Within PBE+D3, LaAs (P6_3/mmc, #194) (starting from the wurtzite structure) is found to have a Hill-averaged shear modulus G_H of 11.22 GPa, a polycrystalline Young's modulus (Hill) of 31.45 GPa and an energy relative to the rock-salt phase of 276.9 meV atom⁻¹. Within PW91, SnSi4C3Ge2 (P3m1, #156) is found to have a DOS near E_F (about ±0.2 eV) of 0.157 states/eV per atom.